Computed values

Cl substituting for Si at the (103)[010] symmetric tilt grain boundary in C11b MoSi2 (one solute atom per 0.99 nm²) was studied in r²SCAN (remark: not checked against measurements), where its energy change on moving the solute from a substitutional site in bulk MoSi2 to the most stable segregation site equals -1.42 eV.
V3CAs in Cmcm (after r2SCAN structural relaxation, unit cell with a < c < b) was studied in PBEsol + Boltzmann transport with a constant mean free path (remark: not checked against measurements), where its transverse orbital magnetoresistance Δρ/ρ at Bλ = 100 T nm (averaged over three axes) equals 2.3 %, its transverse orbital magnetoresistance Δρ/ρ at Bλ = 1000 T nm (averaged over three axes) equals 41 %, its orbital LMR at B × MFP = 100 T nm (mean of three axes) equals 1.0 % and its orbital LMR at B × MFP = 1000 T nm (mean of three axes) equals 18 %.
Within r2SCAN-D4/SMD//B3LYP-D4 with no outer waters, the aqueous equilibrium [Co(H2O)6]³⁺ + C2H7NO ⇌ [Co(C2H7NO)(H2O)4]³⁺ + 2 H2O (ligand, in any protonation state: ethanolamine) (remark: the same calculation in ωB97M-V/SMD missed its lab check; the method's mean absolute error on like measurements is 8.8 log units) is found to have a log stability constant (log₁₀ K) at 25 °C of 16.4.
RuO3(OH) adsorbate on Ru/Si-terminated RuSi(110) in the CsCl structure was studied in rev-vdW-DF2, where its minimum Ru(ads)-Ru(surf) bond distance equals 2.42 Å, its nearest surface Si distance from adsorbate Ru equals 2.92 Å, its nearest surface Si distance from adsorbate O equals 1.67 Å, its longest intra-adsorbate Ru-O bond length equals 2.18 Å and its intra-adsorbate O–H bond length equals 0.98 Å.
Within scalar-relativistic LDA, an isolated pair of neutral Cl and Y atoms (lowest electronic state found, relative to the separate atoms) (remark: not checked against measurements) is found to have an interaction energy ΔE_int at 1.1 Å of 79.92 eV, an interaction energy ΔE_int at 1.2 Å of 53.24 eV, an interaction energy ΔE_int at 1.3 Å of 34.80 eV, an interaction energy ΔE_int at 1.4 Å of 21.48 eV, an interaction energy ΔE_int at 1.5 Å of 12.37 eV and an interaction energy ΔE_int at 1.6 Å of 6.047 eV.
Within RPBE//rev-vdW-DF2, SiH adsorbed on the Si-terminated NiSi2(111) surface (remark: the same calculation in rev-vdW-DF2 missed its lab check) is found to have a formation energy w.r.t. SiH4(g) + H2(g) of 0.13 eV.
Within r2SCAN+rVV10 with HSE06 band edges, Ge substituting for S (Ge_S) in wurtzite cadmium(II) sulfide in P6_3mc (remark: an unsure finite-size correction) is found to have a (+4/+2) charge transition level above the VBM of 0.63 eV and a (+4/+2) charge transition level below the CBM of 1.60 eV.
Within r2SCAN+rVV10, aniline adsorbed on TiN(111), with a full layer of O in the places of the next N (non-dissociative adsorption, θ = 1.08 nm⁻²) (remark: an idealized termination; a bond of the surface opens) is found to have an E_def,surf of 1.70 eV, a deformation energy of the adsorbate of 0.11 eV, an interaction energy of adsorbate and substrate frozen in their adsorbed geometries of -2.73 eV and a nonlocal dispersion component of E_ads of -0.41 eV.
Within ωB97M-V//ωB97X-D3(BJ), the Hf(OH)2 + OH⁺ product channel in the gas-phase dissociation of Hf(OH)3⁺ (remark: not checked against measurements) is found to have a ΔE_diss(0 K) of 11.94 eV.
zinc blende AlN with Zn on 8.33% of the cation sites and Si on 8.33% of the cation sites (stress-free, one quasi-random Al40Zn4Si4N48 cell) was studied in r2SCAN+rVV10, where its Al effective coordination number equals 4.0, its d_mean(Al), bond length equals 1.886 Å, its Si effective coordination number equals 3.9, its d_mean(Si), bond length equals 1.771 Å, its Zn effective coordination number equals 4.0 and its d_mean(Zn), bond length equals 2.011 Å.
CH3* on Ir(211) (lateral cell area: 1.09 nm²) was studied in rev-vdW-DF2, where its eΦ at an adsorbate coverage of 6.4 per nm² equals 4.62 eV, its adsorbate Bader charge, averaged over the adlayer, at 6.4 adsorbates/nm² equals -0.16 e, its eΦ at an adsorbate coverage of 8.2 per nm² equals 4.86 eV, its adsorbate Bader charge, averaged over the adlayer, at 8.2 adsorbates/nm² equals -0.14 e, its eΦ at an adsorbate coverage of 9.1 per nm² equals 4.84 eV and its adsorbate Bader charge, averaged over the adlayer, at 9.1 adsorbates/nm² equals -0.14 e.
Within PBE0-D3(BJ)//ωB97X-D3(BJ), gaseous AlH3(PMe3) (name: trihydrido(trimethylphosphine)aluminium) (remark: not checked against measurements) is found to have an ionization energy without geometry relaxation of 9.31 eV and an adiabatic ionization energy (cation is a weakly bound complex of fragments) of 7.62 eV.
[AsO2(HO2)2]− in water (tetrahedral, singlet, ligand bound by 2 O, protonated at O ×2; ligand, in any protonation state: peroxide) was studied in B3LYP-D4/C-PCM with 12 explicit outer waters, where its average distance between As and the ligand's coordinating O equals 1.812 Å, its mean As=O distance equals 1.656 Å, its number of hydrogen bonds donated to outer-sphere water molecules equals 2 and its number of HOH···solute hydrogen bonds from the outer waters equals 6.
Within r²SCAN, interstitial O in a non-crystalline In-Ga-Zn mixed oxide (In:Ga:Zn = 2:1:3 by moles of metal) (at a site where it rests at charge 0 as a peroxide ion, with O bonded to Zn at 2.14 Å, In at 2.27 Å, In at 2.34 Å, and O bonded to Zn at 2.06 Å, Zn at 2.07 Å, Ga at 2.23 Å) (remark: a learned potential made the glass; not checked against measurements, and a related check on crystals missed; a single hole may be bound too weakly; one site in one model; includes a lasting rearrangement of the glass) is found to have a (-1/-2) charge transition level below the CBM of 0.30 eV and a (-1/-2) charge transition level above the VBM of 0.82 eV.
An O atom (bonded to 2 In, 1 Ga and 1 Zn; 3.86 Å from the defect) at interstitial H (charge +1; as a hydroxyl; nearest metals Ga at 2.3 Å, In at 2.6 Å, Ga at 2.6 Å, Zn at 2.7 Å and Ga at 2.9 Å) in InGaZnO4 (amorphous) was studied in r²SCAN (remark: such values missed their lab check; a learned potential made the glass), where its ¹⁷O quadrupolar coupling constant C_Q equals -2.41 MHz and its η (EFG) equals 0.56.
gaseous HfCl3(SMe)⁺ (doublet, cation of: trichloro(methanethiolato)hafnium) was studied in ωB97X-D3(BJ), where its zero-point vibrational energy equals 1.140 eV.